When the (100) surface of Hf2TiGa2 (space group P4/mbm) (3.5 Å film) is calculated with r²SCAN, the net magnetic moment μ is 0.65 Bohr magnetons per atom.
When a slab model of the (110) surface of MnCo₂Al (about 10 Å thick, with zinc in place of the outermost aluminum) is calculated with HSE06, the net magnetic moment μ is 1.53 Bohr magnetons per atom.
When the (112̄0) surface of rhombohedral Sc₆ReO₁₂ (space group R3̄) (thickness t = 9.2 Å) is calculated with r²SCAN, the net magnetic moment μ is 0.05 Bohr magnetons per atom.
We ran HSE06+D3 on a free-standing 2D crystal of monoclinic CuAsF₅ (space group C2/c) (1 monolayer) (remark: not the ground state) and found that its net magnetic moment μ is 0.14 Bohr magnetons per atom.
When the (001) surface of TiNiSi-type MnCoGe (thickness t = 10.5 Å) is calculated with PBEsol, the net magnetic moment μ is 1.25 Bohr magnetons per atom.
When tetragonal NiCo₃Al₂ (space group P4/mmm) is calculated with HSE06, the net magnetic moment μ is 0.80 Bohr magnetons per atom.
When the (100) surface of tetragonal Fe₂CoPt (space group I4̄m2) (thickness t = 7.2 Å) is calculated with PBEsol, the net magnetic moment μ is 1.95 Bohr magnetons per atom.
When the (101) surface of tetragonal GdFe₂B₂ (space group I4/mmm) (thickness t = 6.7 Å) is calculated with rev-vdW-DF2+U+SOC, the net magnetic moment μ is 1.94 Bohr magnetons per atom.
We ran r²SCAN on the (101) surface of CrNi5 (space group P4/mmm) (9.5 Å film) (remark: doubtful: the cells may be in different spin or electronic states, so their differences needn't come from the stated change) and found that its net magnetic moment μ is 0.61 Bohr magnetons per atom.
When InFeTa2O8 (space group Cm) is calculated with HSE06, the net magnetic moment μ is 0.42 Bohr magnetons per atom.
When MnPd3Ga2 (space group P4/mmm) is calculated with HSE06, the net magnetic moment μ is 0.78 Bohr magnetons per atom.
When a slab model of the (100) surface of Fe₃Ir₈ (~8 Å slab cut parallel to {510} of the cubic parent structure, with Rh occupying the outermost Ir sites) is calculated with PBEsol, the net magnetic moment μ is 0.74 Bohr magnetons per atom.
When tetragonal Fe₃Co₃Pt (space group I4mm) is calculated with r²SCAN, the net magnetic moment μ is 2.11 Bohr magnetons per atom.
When a slab model of the (010) surface of MnIr₅ (approximately 11 Å thick) is calculated with LDA, the net magnetic moment μ is 0.26 Bohr magnetons per atom.
When orthorhombic VFe₈Pd₃ (space group Pmmm) is calculated with PBEsol (remark: doubtful), the net magnetic moment μ is 1.58 Bohr magnetons per atom.
When tetragonal MnAu₅Al (space group P4/mmm) is calculated with TASK, the net magnetic moment μ is 0.70 Bohr magnetons per atom.
We ran r²SCAN on the (10-11) surface of ScFe6Ge6 (space group P6/mmm) (7.5 Å film) (remark: not the ground state) and found that its net magnetic moment μ is 1.18 Bohr magnetons per atom.
We ran AM05 on Cs2K2OsO4 (space group C2/m) and found that its net magnetic moment μ is 0.22 Bohr magnetons per atom.
When triclinic MnCo₄ (space group P1̄) is calculated with r²SCAN, the net magnetic moment μ is 2.11 Bohr magnetons per atom.
When the (0001) surface of hexagonal Co (cobalt) (space group P6/mmm) (thickness t = 11.2 Å) is calculated with PBEsol, the net magnetic moment μ is 1.65 Bohr magnetons per atom.
We ran PBEsol on the (110) surface of Ti2VSn (space group P4/mmm) (4.7 Å film) and found that its net magnetic moment μ is 0.58 Bohr magnetons per atom.
When the (101) surface of tetragonal Co₈Al (space group I4/mmm) (thickness t = 9.4 Å) is calculated with r²SCAN+rVV10, the net magnetic moment μ is 1.59 Bohr magnetons per atom.
When the (100) surface of Na3CrO4 (space group I-42m) (12.5 Å film) is calculated with r²SCAN, the net magnetic moment μ is 0.12 Bohr magnetons per atom.
When 1T-vanadium disulfide is calculated with r²SCAN+D3(BJ), the net magnetic moment μ is 0.32 Bohr magnetons per atom.
We ran HSE06 on tetragonal MoIr₂Co (space group I4/mmm) and found that its net magnetic moment μ is 0.55 Bohr magnetons per atom.
We ran HSE06 on the (110) surface of alpha-dicobalt silicide (thickness t = 4.4 Å) and found that its net magnetic moment μ is 1.11 Bohr magnetons per atom.
When the (010) surface of monoclinic LiAg₃Ru₂O₆ (space group C2/m) (thickness t = 13.3 Å) is calculated with r²SCAN+rVV10, the net magnetic moment μ is 0.26 Bohr magnetons per atom.
When monoclinic Ta₂VO₆ (space group C2/m) is calculated with AK13, the net magnetic moment μ is 0.33 Bohr magnetons per atom.
We ran HSE06 on the (001) surface of monoclinic CoAgCu (space group C2/m) (thickness t = 13.5 Å) (remark: doubtful: the cells may be in different spin or electronic states, so their differences needn't come from the stated change) and found that its net magnetic moment μ is 0.65 Bohr magnetons per atom.
We ran HSE06 on orthorhombic Na₂MnBr₂Cl₂ (space group Pmm2) and found that its net magnetic moment μ is 0.71 Bohr magnetons per atom.
When a slab model of the (110) surface of Ir₅CoAl₄ (about 8 Å thick, with nickel in place of the outermost cobalt) is calculated with HSE06 (remark: doubtful: the cells may be in different spin or electronic states, so their differences needn't come from the stated change), the net magnetic moment μ is 0.23 Bohr magnetons per atom.
We ran r²SCAN on triclinic MnFe₂Co₂ (space group P1̄) and found that its net magnetic moment μ is 2.43 Bohr magnetons per atom.